Calculated properties

[r²SCAN] Cs2Pu3O8(SeO3)2 in P-1, #2: energy above the ground-state hull = 0.0 meV/atom, cohesion energy = 4.86 eV/atom, ρ = 5.65 g cm⁻³, formation energy per atom including spin-orbit coupling = -2.239 eV/atom
[r²SCAN] Na2Cu2NpSe4 in C2/m: formation energy per atom = -1.13 eV/atom
[r²SCAN] MgTiCoPt in F-43m, #216: Mg–Co nearest-neighbor distance = 2.66 Å, Mg–Pt nearest-neighbor distance = 2.66 Å, Ti–Co nearest-neighbor distance = 2.66 Å
[r²SCAN] La2Ru2B2C in C2/m, #12: Ru–C nearest-neighbor distance = 1.90 Å, Ru–B nearest-neighbor distance = 2.10 Å, La–C nearest-neighbor distance = 2.69 Å
[HSE06] CsIF2 in P6_3/mmc, #194: theoretical bandgap = 3.93 eV
[r²SCAN] BaGaSn3 in I4mm, #107: plasma frequency ωp = 5.64 eV, RMS Fermi velocity = 10.1 ×10⁵ m/s, resistivity–mean free path product (ρλ) = 17.0 ×10⁻¹⁶ Ω m², minimum plasma frequency = 1.62 eV, highest plasma frequency ωp in any direction = 6.82 eV, product of resistivity and electron mean free path along the most favourable axis = 11.8 ×10⁻¹⁶ Ω m²
[r2SCAN+rVV10 shifted to the HSE06 gap] Mn2SnSe4 in Pnma: refractive index n along [100] at λ = 589 nm = 3.12, b-axis refractive index at 589 nm = 3.09, real part of the refractive index for E ∥ c at 589 nm = 3.42
[r2SCAN+rVV10] AuTe2S in P-1, #2: imaginary part of the interband dielectric function at 3 eV = 16, imaginary part of the interband dielectric function at 5 eV = 6.0